Computed values

With PBEsol ΔSCF on r2SCAN+rVV10 geometries, we obtain for a surface W atom (bonded to 10 W, and to C and O of the adsorbate; 0.1 Å above the adsorbate-free surface's top heavy atom; one of 2 alike) beside the adsorbed product of the step CoCp(CO)2 → Co(C5H5)(CO)* + CO* on bare W(110) surface (areal coverage of 0.88 per square nanometer) (remark: its lab check passed, but had no case like this; the product may have lower forms) a binding energy of the W 4f7/2 photoemission line (zero at the Fermi level, calibrated using one measured line) of 31.38 eV and an E_B(W 4f7/2) − E_B(substrate W 4f7/2) of -0.02 eV.